Calculated properties

compound & symmetry & theory & cell length a [Å] & cell parameter along the c axis [Å] \\
\hline
B4MoW & No. 164 & DFT-PBEsol & 3.000 & 13.91 \\